Hf₄S₈Se₂V (Cm, No. 8)
functional: r²SCAN+D3(BJ)
lattice constant a: 22.09 Å
lattice constant b: 3.621 Å
lattice constant c: 8.551 Å
density: 5.897 g/cm³
mean distance to the nearest neighbour: 2.493 Å
β of the conventional cell: 103.8 °

potassium manganese trichloride (P4/mbm, No. 127)
functional: HSE06 hybrid DFT
remark: not the ground state
calculated band gap: 3.91 eV

LaFI2 (P63/mmc)
functional: BLYP+D3(BJ)
hole mass (harmonic mean over directions): 0.583 m_e
shear modulus (Hill average): 19.45 GPa
Young's modulus (Hill average): 49.48 GPa
elastic constant C11: 80.37 GPa
elastic constant C12: 37.11 GPa

(100) Ni₂SnZr₂ surface (P4₂/mnm, No. 136), 3.5 Å film
functional: r2SCAN meta-GGA
surface energy: 1.98 J/m²